When GaCu$_2$LaGe [I4mm] is calculated with WC, the D(E) averaged from about 0.2 eV below to about 0.2 eV above E$_F$ is 0.383 states/eV per atom.